At the vdW-DF3-opt2 level, GeAs2Te4 (space group R3m) shows a net moment of 0.0 μB/atom.
According to r2SCAN+rVV10, Rb2K4S3 (space group Amm2) has a net moment of 0.0 μB/atom.
At the DFT (r2SCAN) level, NaCoSi2O6 (space group P4_32_12) shows a density of 2.88 g/cm³, an energy above competing phases of 93 meV/atom and a cohesive energy of 5.59 eV/atom.
At the r2SCAN+rVV10 level, Zn(OH)2·2H2O (space group C2) shows a net moment of 0.0 μB/atom.
At the r2SCAN+rVV10 level, MgInBr3 (space group Pm-3m) shows a density of 4.36 g/cm³, an energy above competing phases of 70 meV/atom and a cohesive energy of 3.03 eV/atom.
At the DFT (r2SCAN) level, MnCoAs (space group P-62m) shows a largest atomic moment of 3.67 μB, a magnetisation of 1.27 T, a size of the spin polarisation at Fermi level of 5 % and a lead of parallel spins over the best other order of 9 meV per magnetic atom.
At the DFT (r2SCAN) level, NaN2 (space group P4/mmm) shows an energy above competing phases of -27 meV/atom and a states at Fermi level of 0.46 per eV per atom.
According to hybrid DFT (HSE06), YBi3Se3S3 (space group C2/m) has a theoretical band gap of 1.5 eV.
At the r2SCAN+U level, SrBiMnFeO6 (space group R3) shows a density of 7.10 g/cm³ and an energy above competing phases of 5 meV/atom.
According to DD-r2SCANH with spin-orbit coupling, TlCaF3 (space group Pm-3m) has a theoretical band gap of 7.4 eV.
According to DFT (PBE), TiVF6 (space group P-31c) has a volume of 13 Å³/atom.
According to DFT (r2SCAN), MnBr3 (space group P-31m) has a net moment of 0.2 μB/atom.
At the DFT (r2SCAN) level, Fe5O8 (space group R-3m) shows an energy of formation of -1.6 eV/atom.
According to DFT (r2SCAN), KLi2AcBi2 (space group P-3m1) has a shear modulus of 20.3 GPa and a Young's modulus of 47 GPa.
According to hybrid DFT (HSE06), K3InAs2 (space group Ibam) has a theoretical band gap of 1.3 eV.
According to hybrid DFT (HSE06), TlSnTe2 (space group I-42m) has a theoretical least direct gap of 0.97 eV.
At the r2SCAN+rVV10 level, AcAlCl6 (space group C2) shows an energy of formation of -2.3 eV/atom.
At the DFT (r2SCAN) level, MgCuAs (space group Pmm2) shows a theoretical band gap of 0.0 eV.
At the PBE+U level, clinopyroxene CaCoSi2O6 shows a net moment of 0.0 μB/atom.
At the DFT (PBE) level, Hf2Rh3Si2 (space group Pbam) shows a volume of 16 Å³/atom.
At the DFT (r2SCAN) level, LaY4N5 (space group R-3m) shows a density of 6.08 g/cm³, an energy above competing phases of 29 meV/atom and a cohesive energy of 6.28 eV/atom.
At the HSE06, on the structure from PBE0, of the electrons alone, at long wavelengths level, lithium silicofluoride (Li2SiF6) (space group P312) shows a refractive index in HSE06 of 1.369 and a birefringence in HSE06 of 0.013.
At the hybrid DFT (HSE06) level, KNa2Zn3Sb3 (space group P-6m2) shows a theoretical least direct gap of 1.44 eV.
At the r2SCAN+rVV10 level, SrCr(BO3)2 (space group R-3) shows a volume of 11 Å³/atom.
At the DFT (r2SCAN) level, ordered Rb0.5Na3.5CoO3 (space group C2/m) shows a largest atomic moment of 2.31 μB, a magnetisation of 0.00 T and a lead of parallel spins over the best other order of -13 meV per magnetic atom.
According to r2SCAN+rVV10 fit to orders, Monte Carlo, manganese monosulfide (MnS) (space group P6_3/mmc) has a Néel temperature by the fit to orders of 595 K. As measured, MnS (Fm-3m) has a Néel temperature of 160 K (fcc magnetic ion lattice).
According to r2SCAN+rVV10, BaCaBe4N4 (space group P4/nbm) has a shear modulus of 71 GPa and a Young's modulus of 177 GPa.
According to DFT (PBE), Sc2Zr3Si4 (space group P2_1/c) has a density of 4.62 g/cm³, an energy above competing phases of 34 meV/atom, a cohesive energy of 5.85 eV/atom and a states at Fermi level of 0.68 per eV per atom.
At the DFT (PBE) level, Sr2LuRuO6 (space group P21/c) shows an energy of formation of -2.5 eV/atom.
According to DFT (r2SCAN), PtBe2 (space group I4/mmm) has a volume of 11 Å³/atom.
At the diffusion Monte Carlo on cohesion (with LDA's fixed nodes) level, tellurium(VI) oxide (TeO3) (space group Pnma) shows a cohesive energy by diffusion Monte Carlo of 3.23 eV per atom.
At the DFT (r2SCAN) level, KBaCo2O6 (space group Pmc2_1) shows a volume of 15 Å³/atom.